First-principles data

[B2GP-PLYP-D3(BJ)//ωB97X-D3(BJ)] polar dissociation of an isolated C3F3 molecule to CF2C⁻ and CF⁺ by electron impact, parent molecule: trifluoropropargyl radical (remark: not checked against measurements): thermochemical threshold energy at 0 K = 12.24 eV
[r2SCAN-D4//ωB97X-D3(BJ)] gas-phase ion-pair formation e⁻ + Al(vinyl)Cl2 → AlCl2⁻ + C2H3⁺ + e⁻ (remark: not checked against measurements): thermochemical threshold energy at 0 K = 10.29 eV
[PBE0-D3(BJ)//ωB97X-D3(BJ)] WF4⁺ + Cl + 2e⁻ channel in electron ionization of gaseous WF4Cl (remark: not checked against measurements): thermochemical threshold energy at 0 K = 12.20 eV
[B2GP-PLYP-D3(BJ)//ωB97X-D3(BJ)] the gas-phase dissociative ionization e⁻ + Ta(iPr)Cl4 → TaCl4⁺ + iPr + 2 e⁻ (remark: not checked against measurements): thermochemical threshold energy at 0 K = 9.25 eV
[PBE0-D3(BJ)//ωB97X-D3(BJ)] gas-phase ion-pair formation e⁻ + SeH(NEtMe) → Se(NEtMe)⁺ + H⁻ + e⁻ (remark: not checked against measurements): thermochemical threshold energy at 0 K = 9.67 eV
[PBE0-D3(BJ)//ωB97X-D3(BJ)] gas-phase reaction e + SiCl3(OCH2CF3) → OCH2CF3⁺ + SiCl3⁻ + e (ion-pair formation, rearranged cation) (remark: not checked against measurements): thermochemical threshold energy at 0 K = 9.87 eV
[r2SCAN-D4//ωB97X-D3(BJ)] gas-phase dissociative electron attachment e⁻ + FeCpCl(CO)2 → FeCl(CO)2 + Cp⁻ (remark: not checked against measurements; a ground state's spin is unsure): thermochemical threshold energy at 0 K = 1.38 eV
[r2SCAN-D4//ωB97X-D3(BJ)] dissociative electron capture by ZnCl(OH) in the gas phase giving ZnCl + OH⁻ (remark: not checked against measurements): thermochemical threshold energy at 0 K = 2.41 eV
[ωB97M-V//ωB97X-D3(BJ)] gas-phase dissociative electron attachment e⁻ + Si(iBu)F3 → SiF3 + iBu⁻ (remark: not checked against measurements): thermochemical threshold energy at 0 K = 4.23 eV
[PBE0-D3(BJ)//ωB97X-D3(BJ)] the gas-phase dissociative electron attachment e⁻ + SiS2 → SiS⁻ + S (remark: not checked against measurements): thermochemical threshold energy at 0 K = 2.91 eV
[r2SCAN-D4//ωB97X-D3(BJ)] the gas-phase dissociative electron attachment e⁻ + GeF2Br2 → GeFBr2 + F⁻ (remark: not checked against measurements): thermochemical threshold energy at 0 K = 1.68 eV
[B2GP-PLYP-D3(BJ)//ωB97X-D3(BJ)] the gas-phase dissociative electron attachment e⁻ + BCl3(SMe2) → BCl2(SMe2) + Cl⁻ (remark: not checked against measurements): thermochemical threshold energy at 0 K = 1.19 eV
[r2SCAN-D4//ωB97X-D3(BJ)] gas-phase reaction e + CrO2(OH)2 → CrO(OH)2 + O⁺ + 2e (remark: not checked against measurements; the double hybrid and the other functionals disagree): thermochemical threshold energy at 0 K = 18.83 eV
[ωB97M-V//ωB97X-D3(BJ)] the gas-phase dissociative electron attachment e⁻ + InEt2Cl → InEtCl + C2H5⁻ (remark: not checked against measurements): thermochemical threshold energy at 0 K = 2.66 eV
[ωB97M-V//ωB97X-D3(BJ)] gas-phase dissociative ionization e⁻ + MoO(Me-amd)2 → Mo(Me-amd)2⁺ + O + 2 e⁻, Me-amd: N,N'-dimethylacetamidinato (remark: not checked against measurements): thermochemical threshold energy at 0 K = 12.40 eV
[ωB97M-V//ωB97X-D3(BJ)] the gas-phase dissociative electron attachment e⁻ + AcOnBu → CH3CH2CH2CHOC(O)CH3 + H⁻, parent molecule: butyl acetate (remark: not checked against measurements): thermochemical threshold energy at 0 K = 3.37 eV
[r2SCAN-D4//ωB97X-D3(BJ)] gas-phase electron-impact dissociative ionization W(OH)2 + e⁻ → OH⁺ + W(OH) + 2e⁻ (remark: not checked against measurements; a ground state's spin is unsure): thermochemical threshold energy at 0 K = 18.31 eV
[B2GP-PLYP-D3(BJ)//ωB97X-D3(BJ)] gas-phase dissociative electron attachment e⁻ + ZrCp2Cl2 → ZrCp2Cl⁻ + Cl (remark: not checked against measurements; a ground state's spin is unsure): thermochemical threshold energy at 0 K = 3.91 eV
[r2SCAN-D4//ωB97X-D3(BJ)] SnF3(C2H4)⁺ + F + 2e⁻ channel in electron ionization of gaseous SnF4(C2H4) (remark: not checked against measurements): thermochemical threshold energy at 0 K = 12.69 eV
[PBE0-D3(BJ)//ωB97X-D3(BJ)] gas-phase ion-pair formation e⁻ + HfCl2(OEt) → HfCl(OEt)⁺ + Cl⁻ + e⁻ (remark: not checked against measurements): thermochemical threshold energy at 0 K = 8.30 eV
[B2GP-PLYP-D3(BJ)//ωB97X-D3(BJ)] the gas-phase dissociative ionization e⁻ + InH2Br → InH2⁺ + Br + 2 e⁻ (remark: not checked against measurements): thermochemical threshold energy at 0 K = 10.33 eV
[PBE0-D3(BJ)//ωB97X-D3(BJ)] gas-phase dissociative electron attachment e⁻ + Zr(iPr)Cl3 → Zr(iPr)Cl2 + Cl⁻ (remark: not checked against measurements): thermochemical threshold energy at 0 K = 1.50 eV
[B2GP-PLYP-D3(BJ)//ωB97X-D3(BJ)] reaction HfCl2(OH)2(g) + e⁻ → HfCl(OH)2(g) + Cl⁻(g) (remark: not checked against measurements): thermochemical threshold energy at 0 K = 1.83 eV
[CCSD(T)//ωB97X-D3(BJ)] SO2⁺ + F + 2e⁻ channel in electron ionization of gaseous SO2F (remark: not checked against measurements): thermochemical threshold energy at 0 K = 14.01 eV